Calculated properties

1. rhombohedral BaBi3Fe3TiO12 [R3]: r²SCAN+U rms displacement at 298 K (Ba, c) 0.079 Å, rms displacement at 298 K (Ba, perpendicular to c) 0.074 Å, rms displacement at 298 K (Bi, c) 0.072 Å, rms displacement at 298 K (Bi, perpendicular to c) 0.094 Å, rms displacement at 298 K (Fe, c) 0.072 Å, rms displacement at 298 K (Fe, perpendicular to c) 0.074 Å
2. CaCoSi2O6 [C2/c]: r²SCAN+U rms displacement at 298 K (Si, a) 0.061 Å, rms displacement at 298 K (Si, b) 0.066 Å, rms displacement at 298 K (Si, c) 0.061 Å, rms displacement at 298 K (O, a) 0.080 Å, rms displacement at 298 K (O, b) 0.084 Å, rms displacement at 298 K (O, c) 0.078 Å
3. rhombohedral barium nickel vanadate [R-3]: r²SCAN+U rms displacement at 298 K (O, c) 0.096 Å, rms displacement at 298 K (O, perpendicular to c) 0.088 Å
4. orthorhombic Ca3GeO4Cl2 [Pnma]: r²SCAN rms displacement at 298 K (Ca, a) 0.111 Å, rms displacement at 298 K (Ca, b) 0.096 Å, rms displacement at 298 K (Ca, c) 0.093 Å, rms displacement at 298 K (Ge, a) 0.082 Å, rms displacement at 298 K (Ge, b) 0.076 Å, rms displacement at 298 K (Ge, c) 0.072 Å
5. orthorhombic caesium ferrate [Pnma]: r²SCAN+U rms displacement at 298 K (O, a) 0.163 Å, rms displacement at 298 K (O, b) 0.165 Å, rms displacement at 298 K (O, c) 0.166 Å
6. monoclinic lithium barium iron nitride LiBa2Fe2N3 [C2/c]: r²SCAN rms displacement at 298 K (Li, a) 0.126 Å, rms displacement at 298 K (Li, b) 0.131 Å, rms displacement at 298 K (Li, c) 0.118 Å, rms displacement at 298 K (Ba, a) 0.096 Å, rms displacement at 298 K (Ba, b) 0.090 Å, rms displacement at 298 K (Ba, c) 0.098 Å
7. rhombohedral ferric selenate [R-3]: r²SCAN+U rms displacement at 298 K (Fe, c) 0.085 Å, rms displacement at 298 K (Fe, perpendicular to c) 0.083 Å, rms displacement at 298 K (Se, c) 0.087 Å, rms displacement at 298 K (Se, perpendicular to c) 0.080 Å, rms displacement at 298 K (O, c) 0.128 Å, rms displacement at 298 K (O, perpendicular to c) 0.118 Å
8. monoclinic cesium zirconium oxide Cs4ZrO4 [P21/c]: r²SCAN+rVV10 rms displacement at 298 K (O, a) 0.156 Å, rms displacement at 298 K (O, b) 0.172 Å, rms displacement at 298 K (O, c) 0.158 Å
9. defect chalcopyrite ZnGa2Te4 [I-4]: r²SCAN+rVV10 rms displacement at 298 K (Zn, c) 0.125 Å, rms displacement at 298 K (Zn, perpendicular to c) 0.121 Å, rms displacement at 298 K (Ga, c) 0.108 Å, rms displacement at 298 K (Ga, perpendicular to c) 0.114 Å, rms displacement at 298 K (Te, c) 0.107 Å, rms displacement at 298 K (Te, perpendicular to c) 0.109 Å
10. orthorhombic lanthanum zinc sulfide La2ZnS4 [Pnma]: r²SCAN+rVV10 rms displacement at 298 K (La, a) 0.111 Å, rms displacement at 298 K (La, b) 0.102 Å, rms displacement at 298 K (La, c) 0.119 Å, rms displacement at 298 K (Zn, a) 0.135 Å, rms displacement at 298 K (Zn, b) 0.132 Å, rms displacement at 298 K (Zn, c) 0.097 Å
11. monoclinic Y4N2SeS2 [C2/m]: r²SCAN rms displacement at 298 K (Y, a) 0.076 Å, rms displacement at 298 K (Y, b) 0.071 Å, rms displacement at 298 K (Y, c) 0.074 Å, rms displacement at 298 K (N, a) 0.087 Å, rms displacement at 298 K (N, b) 0.077 Å, rms displacement at 298 K (N, c) 0.081 Å
12. monoclinic BaB2S4 [P21/c]: r²SCAN rms displacement at 298 K (S, a) 0.101 Å, rms displacement at 298 K (S, b) 0.095 Å, rms displacement at 298 K (S, c) 0.093 Å
13. orthorhombic Mg2PN3 [Cmc21]: r²SCAN rms displacement at 298 K (Mg, a) 0.067 Å, rms displacement at 298 K (Mg, b) 0.069 Å, rms displacement at 298 K (Mg, c) 0.084 Å, rms displacement at 298 K (P, a) 0.054 Å, rms displacement at 298 K (P, b) 0.051 Å, rms displacement at 298 K (P, c) 0.052 Å
14. K3NpO4(O2) [P21/c]: r²SCAN rms displacement at 298 K (K, a) 0.146 Å, rms displacement at 298 K (K, b) 0.148 Å, rms displacement at 298 K (K, c) 0.135 Å, rms displacement at 298 K (Np, a) 0.096 Å, rms displacement at 298 K (Np, b) 0.091 Å, rms displacement at 298 K (Np, c) 0.089 Å
15. orthorhombic vanadium(II) oxide [Pmmn]: r²SCAN+U rms displacement at 298 K (V, a) 0.056 Å, rms displacement at 298 K (V, b) 0.059 Å, rms displacement at 298 K (V, c) 0.061 Å, rms displacement at 298 K (O, a) 0.066 Å, rms displacement at 298 K (O, b) 0.067 Å, rms displacement at 298 K (O, c) 0.068 Å
16. ZrFe4Si2 [Pnnm]: r²SCAN rms displacement at 298 K (Si, a) 0.071 Å, rms displacement at 298 K (Si, b) 0.074 Å, rms displacement at 298 K (Si, c) 0.064 Å